DFT results

- Tl2Be3S4 in C222: r2SCAN+rVV10 calculated band gap 1.5 eV
- PdSSe in #29: HSE calculated band gap 0.8 eV; vs lab value: PdSSe (PdS2 type): band gap = 0.65 eV
- Na2ZnSiS4 in Pc: HSEsol calculated band gap 4.3 eV
- germanium(IV) oxide in #62: r2SCAN+rVV10 calculated band gap 3.4 eV; vs lab value: GeO2 (amorphous): optical gap = 5.63 eV
- orthorhombic nickel monogermanide in #62: r2SCAN+rVV10 calculated band gap 0.0 eV
- vanadium(II) selenide in #194: HSE calculated band gap 2.7 eV
- LaRhZn$_2$ in #62, without spin polarization: r²SCAN calculated band gap 0.0 eV
- lithium silicofluoride in #149: DD-r2SCANH calculated band gap 15.3 eV
- C$_8$O$_2$Ta$_9$ in #166: r2SCAN+rVV10 calculated band gap 0.0 eV
- BaAlSbO in P63mc: G0W0 with spin-orbit coupling calculated band gap 2.3 eV
- LuPdTl in #189: r²SCAN calculated band gap 0.0 eV
- aluminium oxide hydroxide in #36: HSE calculated band gap 7.3 eV
- anhydrous magnesium oxalate in #14: DD-r2SCANH calculated band gap 7.5 eV
- NaPb$_2$RbSe$_3$ in #1: r2SCAN+rVV10 calculated band gap 1.5 eV
- BeOs$_2$W in #225: r²SCAN calculated band gap 0.0 eV
- O$_6$SSc$_2$ in #121: r²SCAN calculated band gap 4.1 eV